Computed values

crystal  space group  functional  result
tetragonal MnPd2Zn  P4/mmm  r2SCAN meta-GGA  bulk modulus 151 GPa
CsNaFe2O4  Pma2  r2SCAN meta-GGA  theoretical band gap 2.7 eV
monoclinic ordered Ba0.5Sr0.5HgO2  C2/m  HSEsol  net magnetization 0.0 μB/atom
monoclinic Ca(O2)2  C2/m  r2SCAN meta-GGA  theoretical band gap 0.0 eV